Crystal & Space group & Method & Incompressibility [GPa] \\
\hline
BeGa2O4 & I-4, tetragonal & r2SCAN meta-GGA & 127 \\
Y3SnN & Pm-3m, cubic & r2SCAN meta-GGA & 95 \\
K3Ni2SbO6 & C2/m, monoclinic & r2SCAN+U & 110 \\
Au3Ge2Si3P6 & I-43m, cubic & r2SCAN meta-GGA & 92 \\